Calculated properties

Crystal  Case  Method  Remark  net Rh gain per ALD cycle at a substrate temperature of 200 °C [atoms/nm²]  net Rh gain per ALD cycle at a substrate temperature of 400 °C [atoms/nm²]
thermal ALD of Rh on Rh(111) from Rh(hfac)(CO)2, then AlH3(N(CH3)3)  doses: 10 Pa for 2 s then 100 Pa for 10 s, with 5 s purges, hfac: hexafluoroacetylacetonate  a mean-field microkinetic model on rev-vdW-DF2 (worse than guessing on published processes)  this model missed its lab check; the model has no sink for the precursor's carbon, so any that stays limits growth; by-products leave only because the model's crowding weakens their binding; the cycles deposit an excess of the co-reactant's metal, off the film's composition, with solid RhAl favoured; the co-reactant alone keeps depositing its own metal  3.1  4.7